BAsS$_{3}$ (P2$_{1}$3) / r2SCAN / atomic volume: 30.7 Å3/atom
Mn$_{6}$NiZnC$_{2}$ (Fm$\bar{3}$m) / r2SCAN / atomic volume: 12.1 Å3/atom
Sr2SiS4 (P21/m) / r²SCAN+rVV10 / E$_{form}$: -1.84 eV/atom
BHS (P2$_{1}$3) / PBE / E$_{form}$: -0.27 eV/atom